Simulation summary

crystal; space group; system; functional; remark; result
h-BN; P63/mmc; Al on B's site next to Be on B's site, at the measured lattice, charge 0, spin 1/2, about C1 symmetry, nucleus: B with 3 N at 1.41 to 1.44 Å, 1.41 Å from the atom with the most spin; PBEsol on HSE06 geometries; -; "isotropic hyperfine parameter a for ¹¹B -16.0 MHz; ¹¹B anisotropic hyperfine constant b (A∥ = a + 2b) 2.67 MHz; e²qQ/h for ¹¹B 3.56 MHz; N↑ − N↓ in the atom's Voronoi cell 0.004 electrons"
amorphous ZrF4; -; reaction Zr* + 4 F* + Si(CH3)3(OCH3)(g) → Zr vacancy + ZrF3(OCH3)(g) + SiF(CH3)3(g) at a top Zr atom (originally bonded to 6 F), 1.39 nm² cell; r2SCAN+rVV10; "this method missed its lab check on which materials etch; one site of one small amorphous model"; overall energy of reaction per atom etched 2.80 eV
reaction Ir(EtCp)(chd)* + O* → Ir(cyclo[CH2CHCHCHCHCH])(EtCp)* + OH* on Ir(111); -; chd: 1,3-cyclohexadiene; harmonic transition-state theory on optB88-vdW//rev-vdW-DF2; "the same calculation in rev-vdW-DF2 missed its lab check on barriers; an adsorbate's ring lies on the surface, and has nearly left its metal"; log10 of the site-normalized backward rate constant in s⁻¹ at unit coverages, 300 °C -15.4
monoclinic hafnium oxide; -; (Cuᵢ–Al_{Hf}) defect complex, charge -1, spin 1/2, about C1 symmetry, nucleus: O with 1 Al at 1.89 Å, 1 Cu at 1.95 Å and 2 Hf at 2.12 to 2.16 Å, 1.95 Å from the atom with the most spin; PBEsol on HSE06 geometries; "this charge is never the stable one; the sign means little, as η is near 1"; nuclear quadrupole coupling constant of ¹⁷O -2.10 MHz
surface-bound CH₃OH on (210)-oriented HfSi (silicon termination, axial lengths b < c < a); -; -; rev-vdW-DF2; -; "change in zero-point energy upon adsorption 0.05 eV; net Bader charge of the adsorbate -0.03 e; work-function difference between the surface with and without the adsorbate, one adsorbate per 1.07 nm² -0.71 eV; highest harmonic wavenumber of the adsorbate 3501 1/cm"
amorphous oxide with a metal composition of In:Ga:Zn = 1:1:4; -; "O atom (bonded to 1 In, 1 Ga and 2 Zn; 3.50 Å from the defect) at an O vacancy with one H 3.6 Å away (charge -1; as H on metal; the missing O was bonded to 2 In and 2 Zn; the metals nearest to the vacant site are In at 1.8 Å, In at 2.1 Å, Zn at 2.3 Å, Zn at 2.4 Å and In at 3.5 Å)"; DFT (r2SCAN); "such values missed their lab check; a learned potential made the glass; it may ionize in a larger cell; metals trap two of the electrons, and in HSE06 such forms are almost never as stable as charge +1"; "C_Q (e²qQ/h) of ¹⁷O 2.62 MHz; electric-field-gradient (EFG) asymmetry η 0.69"
V_O near the a-HfO₂/a-SiO₂ interface, model 2; -; 1.2 Å into the amorphous SiO2 from interface 1, total charge 0, reaction: Si-Si + HF → Si-F + H-Si; RPBE; "one path at one site in one model; an end point may not be fully relaxed; may include a change elsewhere in the stack; the reactants have a lower arrangement; the products have a lower arrangement; not checked against measurements"; energy difference between final and initial states, E_f − E_i 0.09 eV
amorphous In₂O₃; -; "O atom (neighbours In at 2.11 Å (which has 5 O), In at 2.14 Å (5 O), In at 2.33 Å (6 O), In at 2.39 Å (6 O); 2.53 Å from the defect) at an O vacancy (charge +2; the missing O was bonded to 3 In; nearest metals In at 2.3 Å, In at 2.3 Å, In at 2.6 Å, In at 3.0 Å and In at 3.5 Å), spectrum broadened by 1 eV, photon energies calibrated using the experimental ZnO peak"; LAK with a full core hole on r2SCAN geometries; "such values missed their lab check; a learned potential made the glass; includes a lasting rearrangement of the glass"; "oxygen K-edge XAS onset (0.25 Mb cross-section threshold) 530.66 eV; spectral centroid E_c of the oxygen K-edge absorption in the range 528 to 548 eV 538.20 eV; oxygen K-edge absorption peak energy (1st of 3 peaks) 534.2 eV; photon energy of O K-edge absorption peak 2 of 3 539.0 eV; energy of the 3rd of 3 peaks in the O K-edge XAS spectrum 542.6 eV"
amorphous ternary oxide containing gallium and zinc in a mole ratio of 1 to 1; -; "H atom (neighbours Zn at 1.58 Å (which has 3 O), Zn at 1.78 Å (4 O); nearest O at 2.64 and 2.94 Å) at an O vacancy holding one H (charge +1; as H on metal; the missing O was bonded to 1 Ga and 2 Zn; nearest metals Zn at 1.6 Å, Zn at 1.9 Å, Ga at 2.8 Å, Ga at 3.2 Å and Ga at 3.4 Å)"; LAK on r2SCAN geometries; "such values missed their lab check, which had only other elements; a learned potential made the glass; includes a lasting rearrangement of the glass"; "²H quadrupolar coupling constant (C_Q) 0.062 MHz; electric-field-gradient (EFG) asymmetry η 0.52"
ruthenium monosilicide; No. 221; free-standing 0.96 nm diameter [110] nanowire, longitudinal transport at 300 K, one 24-atom Ru₁₂Si₁₂ unit per period; DFT (r2SCAN); not checked against measurements; "ballistic conductance G_b 6.99 G₀; ballistic conductance per unit area 0.750 ×10¹⁵ S/m²; ballistic conductance per unit area relative to bulk 1.74; ratio of electrical conductivity to that of the bulk for a common constant relaxation time 0.972"
OH/H-terminated Si(100)-(2×1) (one of each per dimer, all OH on the same side of the dimer row); -; band of the Si-H stretch of SiH bonded to three Si (2 modes per cell) at the reacting site before the step O-H* + O-MoO2Cl* → (O)2MoO2* + HCl (earlier: MoO2Cl2 binds at O-H and loses Cl as HCl), cell area 1.2 nm²; rev-vdW-DF2; not checked against measurements; infrared intensity I_⊥ (per cell, field perpendicular to the surface plane) 21 km/mol
ruthenium; No. 194; randomly placed W atoms on Ru sites, 3.1 for every 100 atomic sites of the perfect crystal; LDA on PBEsol geometries; -; Fermi-level DOS per atom 0.83 states/(eV atom)
wurtzite AlN; P63mc; Hf on Al's site next to Hf on Al's site, charge +1, spin 1/2, about Cs symmetry, nucleus: Al with 4 N at 1.88 to 1.90 Å, 5.34 Å from the atom with the most spin; hybrid DFT (HSE06); the isotropic part lacks core polarization; "smallest-magnitude principal value of the ²⁷Al hyperfine tensor 11.3 MHz; aluminum-27 A-tensor principal value ranked second by magnitude 11.3 MHz; largest-magnitude principal value of the ²⁷Al hyperfine tensor 13.5 MHz"
amorphous In-Ga oxide (In:Ga = 2:1); -; "O atom (bonded to 2 In and 1 Ga; 3.78 Å from the defect) at an O vacancy holding one H (charge -1; as H on metal; the missing O was bonded to 4 In; nearest metals In at 2.1 Å, In at 2.2 Å, In at 2.3 Å, In at 2.4 Å and Ga at 2.7 Å)"; DFT (r2SCAN); "such values missed their lab check; a learned potential made the glass; it may ionize in a larger cell; metals trap two of the electrons, and in HSE06 such forms are almost never as stable as charge +1"; "C_Q (e²qQ/h) of ¹⁷O 5.84 MHz; electric-field-gradient (EFG) asymmetry η 0.45"
a-SiO₂ (4.1 OH/nm²); -; "C atom (bonded to H, 2 C and Mg; one of 6 alike) of intact adsorbed MgCp2, adsorbed at a surface density of 0.69 × 10¹⁴ per cm²"; r2SCAN ΔSCF on r2SCAN+rVV10 geometries; "not checked against measurements; one small patch, and a learned potential made the glass; the surface is metastable, as it has a lower form; partly dissociated, with a bond stretched by over 18%"; "chemical shift of the C 1s binding energy against C with H, 2 C and Mg neighbours in magnesocene vapour -0.78 eV; initial-state part of the C 1s binding-energy shift relative to C bonded to H, 2 C and Mg in gas-phase MgCp2 0.03 eV"
prereaction complex for gas-phase formation of WH(PH₂)(CO)₅ from W(CO)₅ and PH₃ by oxidative addition (OA); -; multiplicity = 1; r2SCAN-D4//ωB97X-D3(BJ); not checked against measurements; enthalpy change from the free reactants at 298 K -154.0 kJ/mol